Computed values

[r2SCAN+rVV10 on r2SCAN geometries] bare Si0.5Ge0.5(100), with buckled dimers (p(2×2)), recoil ejection of Ge from the surface, kick along the outward normal to the Ge atom, which has 1 Ge-Ge and 2 Ge-Si bonds to the surface and lies 0.01 Å below the highest atom, 1.22 nm² cell at 0 K (remark: not checked against measurements): frozen-atom removal energy (to take neutral Ge far away with every atom frozen) = 5.79 eV
[PBEsol on r2SCAN geometries] β-Si3N4(0001) with 6.0 F and 6.0 NH per nm², recoil ejection of SiF from the surface, kick 25° from the outward normal at a random open azimuth to the group SiF as a whole, which has 3 Si-N bonds to the surface and whose Si lies 1.28 Å below the highest atom, 1.50 nm² cell at 0 K (remark: not checked against measurements): frozen-atom removal energy (to take neutral SiF far away with every atom frozen) = 13.35 eV